Computed values

Within transition-state theory on r²SCAN+rVV10, the reaction [C5H13O2Si]* + Mo(PhEt)2 → [C5H13O2Si]Mo(PhEt)* + PhEt (Mo(PhEt)2 = bis(ethylbenzene)molybdenum) at a full inhibitor layer of trimethoxy(propyl)silane (bound by Si(nPr)(OMe)3 + H* → SiC5H13O2* + CH4O; 2.8 per nm²) on OH-terminated amorphous SiO2 (4.1 OH nm⁻²) (1.45 nm² slab cell, gas phase at 10 Pa) (remark: not checked against measurements; from a constrained structure, not a true saddle; one patch of a glass that a learned potential made; the slab has a lower form; with estimated vibrations) is found to have an Arrhenius Ea of the reaction from the adsorbed state at 250 °C of 2.94 eV, a lg(A/s⁻¹) for the forward reaction of the adsorbed reactant, T = 250 °C of 12.7, a log10 of the rate constant from the adsorbed state in s⁻¹ at 250 °C of -15.6 and a lg of the reactive collision probability at the surface at 250 °C of -28.2. The reaction AlEt3 → C6H14Al* + H* (by C-H scission; AlEt3 = triethylaluminium) at a full inhibitor layer of butanethiol (bound by BuSH → C4H9S* + ½ H2; 5.9 per nm²), less one molecule per cell, on bare Mo(110) (1.54 nm² cell, gas at 10 Pa) was studied in transition-state theory on rev-vdW-DF2//r²SCAN+rVV10 (remark: not checked against measurements; an unconfirmed saddle; the inhibitors move aside, over an unknown barrier; the top may be a constrained point on the way into the layer; with estimated vibrations), where its Arrhenius Ea of the reaction from the adsorbed state at 250 °C equals 1.67 eV, its log10 of the rate constant from the adsorbed state in s⁻¹ at 250 °C equals -5.5, its log10(k_−1/s⁻¹) for the reverse step at 250 °C equals 8.0 and its lg of the reactive collision probability at the surface at 250 °C equals -19.0.